Calculated properties

gamma-molybdenum monocarbide, -1% [0001] uniaxial strain
functional: PBE
⟨ε⊥⟩: 0.206 %